BaAu3Ni2 (P6/mmm) was studied in PBEsol, where its elastic modulus C33 equals 199.4 GPa, its elastic modulus C44 equals 60.03 GPa, its VRH Poisson's ratio equals 0.325, its longitudinal acoustic velocity (polycrystalline average) equals 3.767 km s⁻¹, its transverse wave speed c_T in a polycrystalline solid equals 1.918 km s⁻¹ and its elastic Debye temperature θ_D equals 241.9 K.

MgY2Te4 (R-3m, No. 166) (fixed MgBi2Te4 cell) was studied in rev-vdW-DF2, where its elastic modulus C33 equals 44.01 GPa, its elastic modulus C44 equals 13.07 GPa and its VRH Poisson's ratio equals 0.244.